Simulation summary

Ba3In2O6 (R-3c), ion: H, by: interstitial, directions: 3 by a learned potential (on structures that it relaxed and DFT didn't) → ML-potential 3D percolation barrier for interstitial H migration 0.56 eV